Calculated properties

crystal, case, theory, distance from central S to ligand O [Å], oxygen–sulfur–oxygen angle [degrees]
gaseous S(OEt)2⁻, "doublet, anion of: diethoxosulfur", ωB97X-D3(BJ), 1.858, 160